DFT results

At the HSEsol level, Ag2Ga2Te3Se in C2 shows a cell volume per atom of 28.2 Å3/atom.
At the DFT (r2SCAN) level, Sc1 Zr7 in Immm shows a cell volume per atom of 23.5 Å3/atom.